Compound  Functional  Remark  Surface stress increment [N/m]
(111)-oriented silicon with 66.7% I and 33.3% H surface coverage at −3% strain  Ours   (LDA)  counted from the hydrogen-terminated face  -0.661
CN on the Si face of 3C-SiC(111)  VASP (PBE)  counted from the hydrogen-terminated face  -3.24